First-principles data

crystal & space group & functional & result \\
\hline
ω-Nb & P6/mmm & r2SCAN & R at λ = 450 nm 61 %; R at λ = 550 nm 66 %; R at λ = 633 nm 67 %; R at λ = 650 nm 67 % \\
BaIn3Bi4 & C2/m & r²SCAN+rVV10 & absorption cross section per particle volume (C_abs/V) for a small sphere immersed in water, 400 to 700 nm 13 μm²/μm³; absorption cross section per particle volume (C_abs/V) for a small sphere immersed in water, 700 to 1350 nm 3.5 μm²/μm³ \\